First-principles data

Compound  Space group  Case  Method  Result
C₁₇H₁₆Cl₂N₂  P1̄  -  r2SCAN+rVV10  nearest-neighbour bond length d(C–H) 1.08 angstrom; nearest-neighbour bond length d(C–N) 1.27 angstrom; NN C–C separation 1.38 angstrom; nearest-neighbour bond length d(C–Cl) 1.74 angstrom
Cs₂Ag₂SrBr₆  C2/m  -  r2SCAN+rVV10 shifted to the HSE06 gap  n(0) 1.77; ε_∞ 3.15; index of refraction n for 589 nm light 1.81; static electronic birefringence 0.063; optical birefringence at 589 nm 0.070; Abbe's number 28
PaSbSe4  C2/m  -  r2SCAN+rVV10 shifted to the HSE06 gap  theoretical onset–gap separation (E_onset − E_gap) 0.59 eV; energy at which direct absorption first reaches 10 per micrometre 2.55 eV; 589 nm absorption coefficient due to k-conserving transitions 0.91 per μm; theoretical maximum power conversion efficiency of a 0.5 μm thick solar cell from direct absorption 14.2 %
beta-Sr₂VO₄  -  -  r2SCAN+U  heat of formation -2.99 eV per atom
Cu₂VO₃(AsO₄)  Cm  -  r2SCAN+U  copper 3d occupation number per atom 9.1; band center ε_3d − E_VBM of occupied Cu states -2.99 eV; vanadium 3d occupation number per atom 2.9; band center ε_3d − E_VBM of occupied V states -3.40 eV; arsenic 4s occupation number per atom 0.5; band center ε_4s − E_VBM of occupied As states -8.73 eV
Bi₂Se₃  C2/m  -  r2SCAN+rVV10  bismuth 6s occupation number per atom 1.9; band center ε_6s − E_VBM of occupied Bi states -10.53 eV; bismuth 6p occupation number per atom 2.4; selenium 4p occupation number per atom 4.5; band center ε_4p − E_VBM of occupied Se states -2.33 eV
Ba4Au3Sn  Pmm2  -  DFT-r2SCAN  heat of formation -0.75 eV per atom
Y3ReO8  P21/c  -  DFT-r2SCAN  energy spacing of the two uppermost valence bands 0.00 eV
SrSe₂F₁₀  C2/c  -  r2SCAN+rVV10 shifted to the HSE06 gap  energy at which direct absorption first reaches 1 per micrometre 6.54 eV; theoretical onset–gap separation (E_onset − E_gap) 0.13 eV; energy at which direct absorption first reaches 10 per micrometre 6.66 eV; 589 nm absorption coefficient due to k-conserving transitions 0.00 per μm; theoretical maximum power conversion efficiency of a 0.5 μm thick solar cell from direct absorption 0.0 %
IrInGa₂  Cmcm  -  DFT-r2SCAN  iridium 5d occupation number per atom 8.1; Ir 5d-band center vs. E_F (occupied states) -3.10 eV; indium 5s occupation number per atom 1.1; In 5s-band center vs. E_F (occupied states) -5.59 eV; indium 5p occupation number per atom 1.7; In 5p-band center vs. E_F (occupied states) -4.47 eV
C₁₂H₁₆Br₂CuN₄O₂  P1̄  -  r2SCAN+rVV10  nitrogen 2p occupation number per atom 3.3; band center ε_2p − E_VBM of occupied N states -4.79 eV; hydrogen 1s occupation number per atom 0.7; band center ε_1s − E_VBM of occupied H states -5.71 eV; copper 3d occupation number per atom 9.4; band center ε_3d − E_VBM of occupied Cu states -2.31 eV
BaFe2(PO4)2  P1  -  r2SCAN+U shifted to the HSE06 gap  n(0) 1.77; ε_∞ 3.15; index of refraction n for 589 nm light 1.80; static electronic birefringence 0.038; optical birefringence at 589 nm 0.050; Abbe's number 39
RbYPo₂  R3̄m  -  r2SCAN+rVV10  energy spacing of the two uppermost valence bands 0.00 eV
YFePd₆  P4/mmm  -  DFT-r2SCAN  absorptive part ε_2 of the interband dielectric function averaged from 800 to 2500 nm 37
Mg2TaAlB8  P6/mmm  -  DFT-r2SCAN  unscreened Drude plasma frequency ħω_p 5.12 eV; minimum unscreened plasma energy over polarizations 3.11 eV; localised surface plasmon Q factor (−ε_1/ε_2) for 633 nm light 0.11; solar-weighted absorptance of an optically thick sample 46 %; visible light transmittance of a 10 nm film 36 %; width of the hyperbolic frequency range 0.00 eV
BaAgCuBr₅  C2/c  -  r2SCAN+U+rVV10  silver 4d occupation number per atom 9.7; Ag 4d-band center vs. E_F (occupied states) -3.27 eV; barium 5p occupation number per atom 6.0; Ba 5p-band center vs. E_F (occupied states) -12.52 eV; copper 3d occupation number per atom 9.7; Cu 3d-band center vs. E_F (occupied states) -2.41 eV
GdBiO₃  R3̄  -  DFT-r2SCAN  compression modulus 75 GPa
Er₂Te₅O₁₃  P1̄  -  r2SCAN+rVV10 shifted to the HSE06 gap  n(0) 2.09; ε_∞ 4.35; index of refraction n for 589 nm light 2.15; static electronic birefringence 0.060; optical birefringence at 589 nm 0.069; Abbe's number 25
LaRh₂SnP  P4/nmm  -  DFT-r2SCAN  plasma frequency 3.76 eV; rms Fermi velocity ⟨v_F²⟩^(1/2) 4.39 ×10⁵ m/s; ρ_0λ product 16.0 ×10⁻¹⁶ Ω m²; min. plasma freq. 3.18 eV; max. plasma freq. 4.01 eV; resistivity scaling figure of merit ρλ for the best axis 13.8 ×10⁻¹⁶ Ω m²
Ti4Sn(PO4)6  R-3  -  DFT-r2SCAN  elastic constant C11 124 GPa; elastic constant C12 5.7 GPa; elastic constant C13 60.3 GPa; elastic constant C33 179 GPa; elastic constant C44 65.2 GPa; elastic constant C14 -10.3 GPa
Sc₃Mg₅  Cmmm  -  DFT-r2SCAN  magnetic moment 0.02 μB per atom
ScAm₂TaO₇  Imma  -  DFT-r2SCAN  electron effective mass 13.00 m_0
SnSeS  Pmn2₁  -  r2SCAN+rVV10 shifted to the HSE06 gap  refractive index n_a at 589 nm 3.23; refractive index n_b at 589 nm 3.22; refractive index for 589 nm light polarised parallel to the c-axis 3.25
Ni₁₃Pt₂  P1̄  -  DFT-r2SCAN  mean Bader effective charge Q_B of Ni 0.10 e; mean Bader effective charge Q_B of Pt -0.67 e
Ru₂TiSn  P4/mmm  99Ru Mössbauer spectrum  DFT-r2SCAN  Ru isomer shift relative to Ru metal -0.47 mm/s; Mössbauer quadrupole coupling of ruthenium -0.20 mm/s; V_zz at the Ru nucleus -2.60 ×10²¹ V/m²; η_Q(Ru) 0.91
KCa₂Ta₃O₁₀  P4/mmm  -  DFT-HSE06  theoretical band gap 3.70 eV
CdMn2SnO6  R3  -  r2SCAN+U  spontaneous magnetization 0.81 T
LiAg4Cl5  P3m1  -  r2SCAN+rVV10  convex hull distance ΔE_hull 80 meV per atom; cohesive energy 2.97 eV per atom; density ρ 4.20 g/cm³
MgHg₂Cd₂Se₅  I4̄m2  -  GW (G₀W₀@r2SCAN)  theoretical direct band gap 1.07 eV; quasiparticle renormalization factor Z at the VBM 0.73; CBM quasiparticle weight Z 0.77; theoretical SOC-corrected band gap 0.98 eV; theoretical E_g^dir (with SOC) 0.98 eV
Ca₃Ni₂Cu₂As₄  P3̄m1  -  DFT-HSE06  theoretical band gap 0.00 eV
V5Mo4Pd  P4/mmm  -  DFT-r2SCAN  nearest-neighbour bond length d(V–Mo) 2.60 angstrom; nearest-neighbour bond length d(V–Pd) 2.71 angstrom
Ag₈GeS₆  Pmn2₁  -  DFT-r2SCAN  silver 4d occupation number per atom 9.8; band center ε_4d − E_VBM of occupied Ag states -3.53 eV; germanium 4s occupation number per atom 1.2; band center ε_4s − E_VBM of occupied Ge states -10.63 eV; germanium 4p occupation number per atom 2.2; sulfur 3p occupation number per atom 4.8